DFT results

[DD-PBE0 on HSE06 geometries] low quartz (SiO2), C_O-C_Si pair, charge -1, spin 1/2, about C1 symmetry, nucleus: Si with 3 O at 1.63 to 1.66 Å and 1 C at 1.85 Å, 1.85 Å from the atom with the most spin (remark: this charge is never the stable one): net spin on the atom (in its Voronoi cell) = 0.027 electrons
[r2SCAN] amorphous InGaZnO4, Zn atom (bonded to 4 O; 3.56 Å from the defect) at interstitial H (charge -1; as a hydroxyl; nearest metals Ga at 2.5 Å, Zn at 2.7 Å, In at 3.0 Å, In at 3.2 Å and Zn at 3.6 Å) (remark: not checked against measurements; a learned potential made the glass; metals trap two of the electrons, and in HSE06 such forms are almost never as stable as charge +1; includes a lasting rearrangement of the glass; without the cell's charged background, about 0.2 eV higher per unit of positive charge; with the core hole its sign may differ): initial-state Zn 1s binding-energy shift (relative to its element's mean in the defect-free film) = 0.27 eV, initial-state Zn 1s binding-energy shift (relative to the same atom without the defect) = 0.47 eV
[r²SCAN + Boltzmann transport with a constant mean free path] monoclinic Pd5Bi2 (C2/m), r2SCAN-optimized geometry with lattice parameters b < c < a (remark: not checked against measurements): transverse orbital magnetoresistance Δρ/ρ (averaged over three axes, with field times mean free path at 100 T nm) = 3.9 %, transverse orbital magnetoresistance Δρ/ρ (averaged over three axes, with field times mean free path at 1000 T nm) = 75 %, longitudinal orbital magnetoresistance Δρ/ρ (averaged over three axes, with field times mean free path at 100 T nm) = 2.3 %, longitudinal orbital magnetoresistance Δρ/ρ (averaged over three axes, with field times mean free path at 1000 T nm) = 33 %
[r²SCAN+rVV10] zero-bias MIM junction of FE Hf0.5Zr0.5O2(001) (Pca2_1) with Mo(110) on both sides, 8 cation planes thick, ordered alloy, bcc Mo strained to fit the film, abrupt single-domain model, polarization counted from cubic fluorite, with 1/6 O removed for each outermost cation at its top interface, polarized toward the top interface (remark: not checked against measurements): out-of-plane zero-field polarization of the structure in the film's middle (counted from cubic fluorite) = 54.4 μC/cm², electric displacement field in the film's middle = 54.1 μC/cm², out-of-plane strain in the film's middle (relative to the bulk at the same in-plane lattice) = -0.1 %, mean out-of-plane polar cation-anion offset in the bulk = 0.29 Å
[HSE06] O_i point defect near the interface of a-HfO2 on a-InGaZn4O7, depth 7.1 Å in a-InGaZn4O7 from interface 1, coordination: 1 In + 1 O + 1 Zn (q = 0), 1 Ga + 1 In + 1 Zn (q = -2) (remark: one site in one model; a metastable level; the defect moves or rebonds away from this site; not converged with the cell's size; this method missed its lab check; includes rebonding): vertical level above valence band of amorphous InGaZn4O7 (charge -1 to -2) = 3.09 eV, relaxation energy after the vertical transition (charge -1 to -2) = 1.79 eV, vertical level above valence band of amorphous InGaZn4O7 (charge -2 to -1) = 0.32 eV, relaxation energy after the vertical transition (charge -2 to -1) = 0.98 eV, mass-weighted displacement ΔQ between the charge states (-1/-2) = 5.6 amu^½ Å
[r²SCAN+rVV10] clean Ru(0001) surface, NH3 adsorbed on a full inhibitor layer of butanethiol (bound by BuSH → C4H9S* + ½ H2; 5.7 per nm²), cell footprint 1.57 nm² (remark: this method missed its lab check on layers' densities and losses; includes a rearrangement of the surface): molecular adsorption energy (negative if bound) = -0.12 eV
[transition-state theory on r²SCAN+rVV10] otherwise H-saturated Si(110), reaction Si3H8(g) → Si2H5* + SiH3* (dissociative adsorption) at two bonded surface atoms (bare Si and bare Si), cell cross-section 1.25 nm² parallel to the surface (remark: this method missed its lab check on barriers; a lower path may exist): log10 of the rate constant of crossing the barrier in s⁻¹ (from the adsorbed state, 800 °C) = 10.6, log10 of the rate constant of crossing the barrier in s⁻¹ (from the adsorbed state, 1000 °C) = 10.9
[HSE06] monoclinic B4C (Cm), Mo_i center (remark: a lower state may be missing; less sure for a partly filled d or f shell; a charge may not be stable; the host's gap may be too narrow; this method missed its lab check): transition level above valence band (+2/+1) = 1.24 eV, transition level below conduction band (+2/+1) = 2.56 eV, transition level above valence band (+1/0) = 1.43 eV, transition level below conduction band (+1/0) = 2.36 eV
[ωB97M-V//ωB97X-D3(BJ)] reaction BH2(NH3)(g) + e⁻ → BH(NH3)(g) + H⁻(g) (remark: not checked against measurements; a ground state's spin is unsure): thermochemical threshold energy at 0 K = 3.32 eV
[LAK on r²SCAN geometries] amorphous Ga-Zn-O with Ga:Zn = 1:5, Zn atom (bonded to 4 O; 2.62 Å from the defect) at interstitial H (charge +1; as a hydroxyl; nearest metals Zn at 2.4 Å, Zn at 2.5 Å, Zn at 2.5 Å, Zn at 2.6 Å and Zn at 2.6 Å) (remark: such values missed their lab check; a learned potential made the glass): quadrupole coupling C_Q of ⁶⁷Zn = 29.1 MHz
[PBEsol] diamond-cubic Ge (Fd-3m), Sb on Ge's site next to interstitial H, at the measured lattice, charge 0, C3v symmetry, local vibrational mode: the 2nd highest of 2, a bend or wag of H across its bond to Ge, 2-fold degenerate (remark: the cell may be too small): harmonic wavenumber (64-site cell, one k-point) = 703 cm-1
[rev-vdW-DF2] reaction Ir(C2H5)F5* + H* → IrF5* + C2H6* on the Al/Ir-terminated IrAl(110) surface (remark: this method puts whole depositions too far uphill): reaction energy (each species adsorbed separately) = -1.08 eV